Simulation summary

compound, space group, system, functional, remark, result
monoclinic Co3YO6, #12, "missing cobalt atom (v_Co), Wyckoff 2d, x = 0, y = 0.5, z = 0.5", r2SCAN with HSE06 band edges, further charges may be stable, unpaired-spin count for q = 0 3; unpaired-spin count for q = -1 2; unpaired-spin count for q = -2 1; unpaired-spin count for q = -3 0.00
triclinic C12H10Cl3N2Sb(1-11) surface, #2, "terminated by H (out of CH2) over HCl, H, H, a half-occupied layer of C4H2, C2Cl, CH (out of CH2) and C, from the bulk band edges", HSE06 hybrid DFT, -, CBM depth below vacuum 3.30 eV